DFT results

Formula, Space group, System, Theory, Remark, Result
Sr3GeO, Imma, -, vdW-DF-cx, doubtful: it includes the strain energy of another functional's geometry, formation energy -1.56 eV/atom
CdCs₂AsH, P2₁/m, "(100) slab, 21.7 Å film", N12-SX, -, ionization potential 2.21 eV